Simulation summary

Task: estimate the rev-vdW-DF2 on r2SCAN+rVV10 geometries result for one N2 molecule in Sc2O3 (amorphous) (remark: not checked against measurements; a learned potential made the glass; for the intact gas, which may also react with the glass).
Answer: E_sol (most stable site, vs. free gas, < 0 if bound, median of 5 cells) 1.89 eV